At the LDA level, cubic TiPdPb [No. 216] shows a volume of 20 Å³/atom.
According to PBEsol+DMFT, Pb4MnSe2Te3 [I4mm] (+1.2% biaxial strain in the (001) plane) (remark: not the ground state) has a largest lasting moment of a d shell in the paramagnet of 4.857 μB and a largest instantaneous moment of a d shell of 4.872 μB.
At the SCAN level, hexagonal HfNi7 [No. 187] shows a density of states within about 0.2 eV of the Fermi level of 1.096 states/eV per atom, a spin polarisation near the Fermi level of -68.76 % and a largest spin moment on one atom of 0.767 μB.
At the r2SCAN level, rhombohedral Rb2ZrI3Br3 [No. 166] (under 1 GPa) shows a calculated smallest direct gap of 2.100 eV.
At the EAM (force field) level, cubic TiCo4Cu [No. 216] shows a lowest optical phonon at the zone centre (negative if imaginary) of -29.17 cm⁻¹.
At the PBEsol level, monoclinic RuWMoO8 [No. 8] (biaxially strained by +0.75% in the (100) plane) shows a density of states within about 0.4 eV of the Fermi level of 0.247 states/eV per atom, an energy relative to the unstrained cell of 1.958 meV/atom and a mean in-plane stress, positive in tension of 3.512 GPa.
According to SevenNet-l3i5 (machine-learned potential), monoclinic KVTe2O8 [No. 12] (remark: without LO-TO splitting) has a top optical phonon of 820 cm-1.
At the PBEsol+U level, tetragonal Gd2AgZn [No. 123] (+2% biaxial strain in (001), no Poisson relaxation) shows a density of states within about 0.2 eV of the Fermi level of 0.741 states/eV per atom, a mean Fermi velocity of 3.483 10⁵ m/s, a spin polarisation near the Fermi level of 27.05 % and a largest spin moment on one atom of 7.024 μB.
At the MACE-MPA-0 (machine-learned potential) level, cubic BaBiS3 [No. 221] shows a shear modulus (Hill average) of 17.15 GPa, a Young's modulus (Hill average) of 46.18 GPa, an elastic constant C11 of 105.8 GPa, an elastic constant C12 of 22.41 GPa, an elastic constant C44 of 8.53 GPa and a Poisson's ratio (Hill average) of 0.347.
According to HSEsol, monoclinic Ba2SnO2S2 [No. 11] has a calculated band gap of 3.3 eV.
At the r2SCAN level, CsGaCdCl6 [P312] shows a calculated band gap of 4.2 eV.
According to GLLB-SC, orthorhombic ordered In0.5Ga0.5S0.5Se0.5 [No. 31] (biaxially strained by +1% in the (001) plane) has a hole mass (harmonic mean over directions) of 0.832 m_e.
According to PBEsol+U, orthorhombic BaPbSn2O6 [No. 38] has a mean electron mass of 0.29 m_e.
At the r2SCAN level, orthorhombic BeHg3STe3 [No. 25] shows an energy of formation of -0.2 eV/atom.
At the r2SCAN+D4 level, tetragonal BaCu2O2 [No. 141] shows a hole mass (harmonic mean over directions) of 0.961 m_e.
According to r2SCAN, orthorhombic Zr2TiBi [No. 63] (remark: doubtful: it relaxed to a cell whose proportions differ from the given one's by over 8%) has a calculated band gap of 0.0 eV.
At the WC level, tetragonal La2Mn3ZnSn4 [No. 115] (remark: not the ground state; doubtful: it includes the strain energy of another functional's geometry) shows an energy of formation of -0.3 eV/atom.
According to PBEsol, TaNbNiAl5 [Pmm2] has a lowest optical phonon at the zone centre (negative if imaginary) of 116.5 cm⁻¹.
At the PBEsol level, trigonal RuTi2O6 [No. 149] (biaxially strained by +1.5% in the (0001) plane) shows a volume of 10 Å³/atom.
At the PBEsol level, tetragonal Al2NiCu2 [No. 139] shows a density of 6.613 g/cm³, a mean distance to the nearest neighbour of 2.494 Å, a lattice constant a of 2.942 Å, a lattice constant c of 13.91 Å and a mean distance from the Ni site to its 14 nearest neighbours of 2.666 Å.
At the PBEsol level, V4Ta5 [I4/mmm] shows an energy of formation of 0.0 eV/atom.
At the HSE06 level, rhombohedral Na2InBiI6 [No. 146] (biaxially strained by -1% in the (0001) plane) shows a calculated smallest direct gap of 2.220 eV, a hole mass (harmonic mean over directions) of 0.428 m_e, an energy relative to the unstrained cell of 0.496 meV/atom and a mean in-plane stress, positive in tension of -0.160 GPa.
At the PBEsol0 level, RbCaSbBr6 [P312] shows a calculated band gap of 4.5 eV.
According to AK13, monoclinic C4H5N2O3P [No. 14] has a mean electron mass of 6.26 m_e.
At the HSE03 level, trigonal ordered Mg2Sn0.5Si0.5O4 [No. 156] (+2% [1-100] uniaxial strain, lateral dimensions fixed) shows a calculated smallest direct gap of 4.426 eV.
At the BEEF-vdW level, orthorhombic Mg2SbPO6 [No. 63] (remark: doubtful: it includes the strain energy of another functional's geometry) shows an energy of formation of -2.4 eV/atom.
At the MS0 level, orthorhombic Hf6Co4Cu5Au [No. 38] (-0.8% uniaxial deformation along [001]) shows a density of states within about 0.4 eV of the Fermi level of 0.712 states/eV per atom.
According to SCAN+rVV10, cubic MgScCuZn [No. 215] has a density of states within about 0.4 eV of the Fermi level of 0.504 states/eV per atom.
At the HSE06 level, monoclinic CaTiCl5 [No. 15] shows a calculated band gap of 2.8 eV.
According to LDA, triclinic C10F22 [No. 2] has a calculated band gap of 5.4 eV.
According to r2SCAN, hexagonal SrNiS3 [No. 194] has a density of 3.970 g/cm³, a mean distance to the nearest neighbour of 2.459 Å, a lattice constant a of 6.396 Å, a lattice constant c of 5.726 Å and a mean distance from the S site to its 2 nearest neighbours of 2.274 Å.
According to r2SCAN, orthorhombic K2TlPO4 [No. 44] (biaxially strained by -0.75% in the (001) plane) has an energy relative to the unstrained cell of 0.731 meV/atom and a mean in-plane stress, positive in tension of -0.633 GPa.